Relaxed structures from a DFT study of the gas-phase abstraction Ga(C2H5)3 + NH2 → Ga(C2H4)(C2H5)2 + NH3

They can include metastable forms and fragments. Learned potentials proposed many of the starting structures.

The products' complex (6 C, 1 Ga, 17 H and 1 N atoms, doublet), relaxed in ωB97X-D3(BJ):
25
pbc="F F F"
Ga -0.22 -0.046 0.328
C 0.569 -1.876 0.386
H 0.039 -2.46 1.159
H 0.354 -2.393 -0.567
C 2.075 -1.894 0.67
H 2.309 -1.424 1.639
H 2.499 -2.913 0.693
H 2.648 -1.335 -0.093
C -2.084 0.214 -0.322
H -2.246 1.282 -0.555
H -2.78 -0.011 0.505
C -2.433 -0.655 -1.537
H -3.466 -0.503 -1.898
H -2.323 -1.728 -1.309
H -1.769 -0.453 -2.397
C 0.413 1.292 1.728
H 1.376 0.951 2.14
H -0.35 1.227 2.525
C 0.494 2.638 1.145
H 0.874 1.796 -1.112
H -0.4 3.258 1.025
H 1.455 3.087 0.868
N 0.838 0.805 -1.347
H 0.347 0.684 -2.226
H 1.785 0.457 -1.451

The reactants' complex (6 C, 1 Ga, 17 H and 1 N atoms, doublet), relaxed in ωB97X-D3(BJ):
25
pbc="F F F"
Ga 0.26 -0.065 -0.806
C -0.456 -0.613 1.597
H -0.821 0.399 1.801
H -1.196 -1.33 1.227
C 0.763 -1.117 2.291
H 1.199 -1.974 1.754
H 1.531 -0.334 2.392
H 0.512 -1.462 3.314
C -1.555 0.531 -1.323
H -1.447 1.192 -2.202
H -1.97 1.171 -0.526
C -2.514 -0.619 -1.646
H -3.518 -0.266 -1.939
H -2.648 -1.293 -0.783
H -2.134 -1.238 -2.476
C 1.759 1.12 -0.294
H 2.215 1.467 -1.24
H 2.544 0.532 0.211
C 1.355 2.329 0.556
H 0.561 2.92 0.068
H 0.962 2.024 1.541
H 2.199 3.014 0.747
N 0.705 -1.783 -1.303
H 0.063 -2.435 -1.723
H 1.632 -2.172 -1.239
